Simulation summary

1. In2GaSe3 (Cm, No. 8), isolated sheet, 2 layers: PET-OMat-S+D3(BJ) (machine-learned potential) cleavage energy 0.30 J/m2
2. α-gallium germanium telluride, isolated sheet, 1 layer: MACE-MPA-0+D3(BJ) (machine-learned potential) cleavage energy 0.25 J/m2
3. TiSnS4 (P2/m, No. 10), isolated sheet, 1 layer: PBE+D3(BJ) cleavage energy 0.40 J/m2
4. lead tetrafluoride (I4/mmm, No. 139), isolated sheet, 3 layers: LDA cleavage energy 0.48 J/m2
5. ScSbSe2Te (R3m), sheet, 3 layers: PBE+D3(BJ) cleavage energy 0.60 J/m2
6. HfTaS2Te2 (P2/m, No. 10), isolated sheet, 2 layers: PBE+D3(BJ) cleavage energy 0.57 J/m2
7. HfSn3S4Se4 (Pm, No. 6), isolated sheet, 2 layers: PET-OMat-S+D3(BJ) (machine-learned potential) cleavage energy 0.35 J/m2
8. rhombohedral germanium selenide, isolated sheet, 2 layers: LDA cleavage energy 0.86 J/m2
9. SiS2 (P42/nmc), sheet, 4 layers: PET-OMat-S+D3(BJ) (machine-learned potential) cleavage energy 0.32 J/m2
10. aluminum chloride (C2/m, No. 12), isolated sheet, 3 layers: PET-MAD-S 1.6+D3(BJ) (machine-learned potential) cleavage energy 0.22 J/m2
11. WMoSe3Te (P2/m, No. 10), isolated sheet, 1 layer: MACE-MPA-0+D3(BJ) (machine-learned potential) cleavage energy 0.51 J/m2
12. InGaS2 (P3m1, No. 156), isolated sheet, 1 layer: PBE+D3(BJ) cleavage energy 0.29 J/m2
13. TaSn3Se8 (C2/m), sheet, 1 layer: rev-vdW-DF2 (remark: doubtful: the cells may differ in a second way, such as a distortion that only some of them made, so their differences needn't come from the stated change) cleavage energy 0.27 J/m2
14. MoSTe (P-3m1, No. 164), isolated sheet, 1 layer: LDA cleavage energy 0.22 J/m2
15. In2TeSe (Pmn21, No. 31), isolated sheet, 2 layers: r2SCAN+D3(BJ) cleavage energy 0.24 J/m2
16. mackinawite (FeS) (P4/nmm), sheet, 3 layers: rVV10 (remark: doubtful) cleavage energy 0.51 J/m2